Calculated properties

According to PBEsol on HSE06 geometries, a defect pair of a magnesium substitutional on zinc and a zinc-site vacancy (Mg_{Zn}–V_{Zn}) in ZnO (zinc oxide) (charge +1, spin 3/2, about Cs symmetry, nucleus: Zn with 4 O at 1.94 to 2.00 Å, 2.0 Å from the atom with the most spin, mean of 2 alike, the lower in isotropic coupling's size of 2 such) has a ⁶⁷Zn quadrupolar coupling constant C_Q of 10.7 MHz and a Voronoi spin population of the atom of 0.018 electrons.
According to DD-PBE0 on HSE06 geometries, a defect pair of a fluorine substitutional on oxygen and a nitrogen substitutional on oxygen (F_{O}–N_{O}) in InGaZnO₄ (IGZO) in P2/m, monoclinic (Ga and Zn ordered in rows, charge +1, spin 1/2, on the O site with 2 Ga and 2 Zn at a mean 2.03 Å and the O site with 3 In and 1 Zn at a mean 2.12 Å, about Cs symmetry, nucleus: Zn with 4 O at 1.94 to 2.02 Å, 2.57 Å from the atom with the most spin) has a ⁶⁷Zn quadrupolar coupling constant C_Q of 8.79 MHz and a Voronoi spin population of the atom of 0.015 electrons.
At the HSE level, Zn on Si's site next to interstitial F in diamond cubic Si in Fd-3m (charge +1, spin 1, about Cs symmetry, nucleus: Zn with 1 F at 2.09 Å and 3 Si at 2.42 to 2.44 Å, part of the defect, 2.44 Å from the atom with the most spin) (remark: the ground state is unsure; not fully relaxed; sensitive to the k-mesh) shows a ⁶⁷Zn quadrupolar coupling constant C_Q of 27.5 MHz, a quadrupolar asymmetry parameter η_Q of 0.10, a Voronoi spin population of the atom of 0.237 electrons, an atomic s spin population ρ_s (PAW sphere) of -0.013 electrons, a N_p↑ − N_p↓ in the atom's PAW sphere of 0.135 electrons and a d-orbital spin population in the atom's PAW sphere of 0.010 electrons.